Computed values

amorphous indium gallium zinc oxide with an atomic ratio of In:Ga:Zn = 1:4:1, Ga atom (bonded to 4 O; to 5 O without the defect; 2.45 Å from the defect) at an O vacancy holding two H (charge 0; as two H on metals; the missing O was bonded to 2 Ga and 1 Zn; nearest metals Ga at 1.8 Å, Ga at 2.4 Å, Zn at 2.6 Å, Ga at 3.0 Å and Ga at 3.6 Å) / HSE06 on r2SCAN geometries (remark: such values missed their lab check; a learned potential made the glass; includes a lasting rearrangement of the glass) / gallium-71 quadrupolar coupling C_Q: -25.9 MHz